hybrid DFT (HSE06) run on α-quartz SiO2 (P3221), vacancy of O next to a vacancy of Si, in its lowest form at each charge (remark: the supercell may bias an open shell's anisotropy; depends on the cell's size; not checked against measurements) finished: lowest of the three principal elastic dipole components, charge -1, Fermi level pinned to the VBM (positive = lattice dilation) = -27.8 eV, intermediate principal component of the defect elastic dipole in charge state -1, Fermi energy at the valence-band maximum, positive for a defect that expands the host = 0.6 eV, largest principal elastic dipole component, q = -1, Fermi level referenced to and set at the VBM (positive sign for lattice dilation) = 10.6 eV
optB88-vdW//rev-vdW-DF2 run on bond-breaking step that turns adsorbed Ti(CH3)Cl into adsorbed Ti(CH3) plus chlorine adatom on Si/Ti-terminated Ti5Si3(0001) (remark: this method puts whole depositions too far uphill; the program warned about an electronic state) finished: reaction energy relative to isolated adsorbed species, without coadsorbate interactions = -0.39 eV
hybrid DFT (HSE06) run on α-Al2O3, Y–vacancy complex (Y_Al–v_O), global-minimum configuration found for each charge state (remark: not checked against measurements) finished: defect relaxation volume for q = 0 = 9.4 Å3, biaxial strain coefficient of the formation energy, (001) plane, tensile strain positive, charge state q = 0 = -332 meV/%, minimum ∂E_form/∂ε over orientations, uniaxial tension along [100] with lateral relaxation, charge state 0 = -122 meV/%, maximum ∂E_form/∂ε over orientations, uniaxial tension along [100] with lateral relaxation, charge state 0 = -111 meV/%
r2SCAN-D4//ωB97X-D3(BJ) run on gaseous BH2(NiPr2), name: (diisopropylamino)borane (remark: this method's mean absolute error is over its lab check's limit) finished: vertical ionization energy = 8.84 eV
B2GP-PLYP-D3(BJ)//ωB97X-D3(BJ) run on gas-phase dissociative ionization e⁻ + SeH(OSiMe3) → Se(OSiMe3) + H⁺ + 2 e⁻ (remark: not checked against measurements) finished: thermochemical threshold E_th(0 K) = 16.44 eV
optB88-vdW//rev-vdW-DF2 run on CH2 on CH3-covered, Si-terminated Mo3Si(110) (CH3 coverage 7.4 nm⁻²), in-plane cell area 1.35 nm² (remark: the same calculation in rev-vdW-DF2 missed its lab check on clean surfaces; the layer rearranges into a lower form than its reference) finished: E_f (vs. CH4(g), H2(g)) = 1.56 eV, change in adsorption energy relative to the clean surface (positive = weaker binding) = 0.69 eV
r2SCAN+rVV10//rev-vdW-DF2 run on CH3CCHCCH* on Al-terminated Ni2Al3(10-11) (remark: the same calculation in rev-vdW-DF2 missed its lab check) finished: E_f (vs. CH4(g), H2(g)) = 5.22 eV
hybrid DFT (HSE06) run on monoclinic HfO2 (P2_1/c), In–Nb complex (In_Hf–Nb_Hf), M_tot = 1 μ_B at q = +1, M_tot = 0 μ_B at q = 0 (remark: from an extrapolated curve; such values missed their lab check) finished: E_rel (q = +1, from the q = 0 geometry) = 1.07 eV, Huang–Rhys S of the final charge state +1 after a vertical transition at the geometry of charge state 0 = 34
DFT (r2SCAN) run on titanium oxide TiO2 (P4_2/mnm), brittle cleavage parallel to the (111) crystallographic plane, rutile-type, corrugated cut interlocking by 0.24 Å, O-terminated on both sides (remark: this cut was chosen for its relaxed work, and a flat one may break fewer bonds) finished: cohesive stress at a rigid separation of 0.15 Å = 23.9 GPa, cohesive stress at a rigid separation of 0.3 Å = 35.7 GPa, cohesive stress at a rigid separation of 0.45 Å = 40.1 GPa, cohesive stress at a rigid separation of 0.52 Å = 40.4 GPa, cohesive stress at a rigid separation of 0.6 Å = 40.1 GPa, cohesive stress at a rigid separation of 0.8 Å = 36.9 GPa
r2SCAN+rVV10 on rev-vdW-DF2 geometries run on bare Pd(111), ordered monolayer of the amine C4H11N (R-NH2 → RNH2*, R = butyl) (remark: this kind of calculation missed its lab check; r2SCAN+rVV10's magnetism here may be an artefact) finished: most stable coverage by energy per molecule (among 3.81, 4.36 and 5.09) = 3.81 molecules/nm²
HISS run on interstitially incorporated H close to where an amorphous Al2O3 film meets a single layer of MoS2, 0.4 Å into the monolayer MoS2 from interface 2, bonded to 1 O at charge +1, bonded to 1 Al at charge -1, Fermi level at the VBM of monolayer MoS2, against H2 molecules (remark: one site in one model; not checked against measurements) finished: formation energy, charge state 0 = 1.38 eV
PBEsol on r2SCAN geometries run on V2N (P-31m), Ag on V's site (remark: not checked against measurements) finished: dissolution energy of Ag with elemental bulk Ag and V as reference states = 4.31 eV